Computed values

crystal	symmetry	case	functional	remark	result
Ta3Ni4(100) surface	I4/mmm, #139	7.8 Å film	vdW-DF-C09	doubtful: it includes the strain energy of another functional's geometry	surface energy 3.62 J/m²
SiGe	C2/m	(001) surface, 6.7 Å film, hydrogen-capped	optB88-vdW	doubtful: the cell's symmetry or starting geometry may have kept it from a lower structure	ionization energy 5.31 eV